Computed values

1. conversion of adsorbed Mo(CH$_{2}$CHCHCH$_{2}$)$_{3}$ and adsorbed oxygen into adsorbed Mo(CH$_{2}$CHCHCH$_{2}$)$_{2}$(CH$_{2}$CHCCH$_{2}$) and adsorbed OH on Mo(110): harmonic transition-state theory on r²SCAN+rVV10//rev-vdW-DF2 (remark: the same calculation in rev-vdW-DF2 missed its lab check on barriers; the barrier may be far too high, as the path may not begin at the reactant's lowest pose) base-10 logarithm of the per-site forward rate constant in s⁻¹ at 200 °C and unit coverages -12.6, base-10 logarithm of the per-site forward rate constant in s⁻¹ at 300 °C and unit coverages -8.1, base-10 logarithm of the per-site forward rate constant in s⁻¹ at 400 °C and unit coverages -5.0, log10(k$_{rev}$/s⁻¹) at 300 °C, per site at unit coverages -1.0
2. the reaction IrO(CH2CHCHCH2)* → IrO* + CH2CHCHCH2* on Ir(100): harmonic transition-state theory on r²SCAN+rVV10//rev-vdW-DF2 (remark: the same calculation in rev-vdW-DF2 missed its lab check on barriers; the surface itself rearranges; only an estimate, as no saddle converged) log10(k$_{1}$/s⁻¹), forward step, T = 200 °C 1.6, log10(k$_{1}$/s⁻¹), forward step, T = 300 °C 3.5, log10(k$_{1}$/s⁻¹), forward step, T = 400 °C 4.7, log10(k$_{rev}$/s⁻¹) at 300 °C, per site at unit coverages -6.5
3. the reaction Ru(cymene)(tmm)* → Ru(cyclo[C(C(CH3)2)CHCHC(CH3)CHCH])(tmm)* + H* on Ru(0001) precovered with 7.5 NH per nm², 1.59 nm² cell, cymene: p-cymene, tmm: trimethylenemethane: harmonic transition-state theory on optB88-vdW//rev-vdW-DF2 (remark: the same calculation in rev-vdW-DF2 missed its lab check on clean surfaces' barriers; the layer has a lower arrangement that the search missed; may be too fast, as any rise to the separated fragments isn't counted) log10(k$_{1}$/s⁻¹), forward step, T = 200 °C 0.9, log10(k$_{1}$/s⁻¹), forward step, T = 300 °C 2.8, log10(k$_{1}$/s⁻¹), forward step, T = 400 °C 4.2